B3LYP-D4/C-PCM with no outer waters predicts that the [Cu(C<sub>6</sub>H<sub>4</sub>N<sub>3</sub>)(H<sub>2</sub>O)<sub>4</sub>]⁺ cation in water (square pyramidal, doublet, ligand bound by 1 ring N; ligand, in any protonation state: benzotriazole) has a bond distance between the copper centre and the N donor in the ligand ring of 1.948 Å, a d<sub>min</sub>(Cu–OH2) of 2.002 Å and a longest Cu–water bond distance of 2.257 Å.